First-principles data

Crystal	Space group	Method	Spin polarisation of the current, negative for the minority spin [%]	Lowest plasma frequency of any direction [eV]	Highest plasma frequency of any direction [eV]	Resistivity times mean free path [10⁻¹⁶ Ω m²]	Resistivity times mean free path, along the best axis [10⁻¹⁶ Ω m²]	Resistivity times mean free path, along the worst axis [10⁻¹⁶ Ω m²]
ScVRu$_{2}$	Fm$\bar{3}$m	DFT (r2SCAN)	0.00	3.17	3.17	28.7	28.7	28.7
VFeCo$_{2}$	P4/mmm	DFT (r2SCAN)	-61	4.21	5.05	9.0	7.9	12.5
W$_{2}$ReRh$_{3}$	P2/m	DFT (r2SCAN)	0.00	4.86	6.99	8.4	6.2	11.0
ScNiAl	P$\bar{6}$2m	DFT (r2SCAN)	0.00	3.63	5.52	10.9	7.0	15.1
ScPtAl	Pnma	DFT (r2SCAN)	0.00	2.83	4.23	17.9	14.8	29.9
Ta$_{2}$FeOsAl$_{2}$	Cmcm	DFT (r2SCAN)	2	2.34	2.85	22.7	19.8	27.1
eta2-CuAl	-	DFT (r2SCAN)	0.00	5.78	7.15	12.4	11.0	16.2
TmLu3Al8	Pmmm	DFT (r2SCAN)	0.00	4.15	6.07	16.4	11.2	21.8